First-principles data

At the PBEsol level, La2CdMoO6 (R-3) (-3% biaxial strain in the (0001) plane) shows a density of states within about 0.2 eV of the Fermi energy of 0.454 states/eV per atom, a DOS spin polarization near EF of 100 %, a highest spin moment of any atom of 0.937 μB and an average in-plane stress (tensile positive) of -8.271 GPa.